Simulation summary

V_O defect in the interface region of GeO2 on Ge(001), depth 0.4 Å from interface 1 into amorphous GeO2, site bonded to 2 Ge, E_F at VBM(Ge), relative to gas-phase O2 molecules / HSE06 hybrid DFT (remark: one site in one model; not checked against measurements) / E^f (q = +1): 3.73 eV / E^f (q = 0): 3.30 eV / E^f (q = -1): 4.31 eV / E^f (q = -2): 4.87 eV
Zn_4 on monolayer h-BN, most stable cluster geometry obtained, surface reaction not included / rev-vdW-DF2 (remark: the same calculation in r2SCAN+rVV10 missed its lab check) / −E_form per atom of the adsorbed cluster, relative to isolated adatoms (positive = stable): 0.14 eV / energy to remove one atom from the cluster as an isolated adatom: 0.38 eV / formation energy per metal atom (reference: bulk metal): 0.84 eV / average energy per atom needed to remove all atoms of the cluster from the surface to vacuum as free atoms: 0.26 eV / binding energy relative to separate adsorbed clusters of 2 and 2 atoms (positive if bound): 0.50 eV
amorphous Si3N4 with 4.3 NH2 and 4.3 NH per nm², N atom (bonded to 2 C and Zr, and to Si of the surface) of intact adsorbed ZrCp(NMe2)3, coverage 0.86 per nm² / PBEsol ΔSCF on r2SCAN+rVV10 geometries (remark: not checked against measurements; one small patch, and a learned potential made the glass; the surface is metastable, as it has a lower form; partly dissociated, with a bond stretched by over 18%; a bond of the surface opens) / N 1s BE shift relative to the average over 3 N atoms with 2 C and one Zr neighbor in free ZrCp(NMe2)3 molecules: 0.54 eV
SiO2 on 4H-SiC(11-20), O atom (bonded to 2 Si at 1.64 to 1.65 Å with an angle of 144°; 2.4 Å from the defect's centre; 3.9 Å into the amorphous SiO2 from the interface) at an O vacancy (charge 0; 3.9 Å into the amorphous SiO2 from the interface) in a stack / r2SCAN ΔSCF on HSE06 geometries (remark: atoms' shifts narrowly missed their lab check; one small model of the interface) / O 1s chemical shift from the average binding energy in the bulk-like region of the amorphous SiO2 in the absence of the defect: -0.20 eV
interstitial H near the HfO2/GaN(0001) interface, GaN(0001) Ga-face/amorphous HfO2, interface 1, 1.0 Å into the HfO2, bonds to 1 O (q = +1), to 2 Hf (q = -1), E_F at E_V of GaN, chemical potential from H2 molecules / HISS (remark: one site in one model; not converged with the cell's size; not checked against measurements) / E^f (q = -1): 3.26 eV
decomposition of surface-bound MoO2I2 to surface-bound MoO2I and I on Mo(110) with 3.6 coadsorbed C2H5 per nm², slab area 1.12 × 10⁻¹⁴ cm² per cell / harmonic transition-state theory on RPBE//rev-vdW-DF2 (remark: the layer rearranges into a higher form than its reference, and a lower one may exist; no saddle, as the path falls straight to the products; may be too fast, as any rise to the separated fragments isn't counted) / log10 k_fwd (s⁻¹) at 200 °C: 13.0 / log10 k_fwd (s⁻¹) at 300 °C: 13.1 / log10 k_fwd (s⁻¹) at 400 °C: 13.1 / log10 of the reactive sticking coefficient at 300 °C, neglecting site blocking by the layer: 0.0
alpha-As2Te3 (space group C2/m), Pt interstitial defect (Pt_i) / G0W0@r2SCAN + r2SCAN+rVV10 relaxation energies (remark: a lower state may be missing; spin-orbit coupling matters here, and is left out; less sure for a partly filled d or f shell; a charge may not be stable; not converged with the cell's size; not checked against measurements) / (3+/4+) CTL above the VBM: -0.05 eV / (2+/3+) CTL above the VBM: 0.09 eV
monoclinic HfO2 (space group P21/c), Y–Cu defect pair (Y_Hf–Cu_i), charge -1, spin 1/2, about C1 symmetry, nucleus: O with 4 Hf at 2.10 to 2.32 Å and 1 Cu at 2.19 Å, 2.19 Å from the atom with the most spin / r2SCAN on HSE06 geometries (remark: this charge is never the stable one; in a test radical the isotropic part was over 25% off the all-electron value) / ¹⁷O isotropic hyperfine coupling constant: -59.3 MHz / ¹⁷O anisotropic hfi parameter (A∥ − a)/2: -10.7 MHz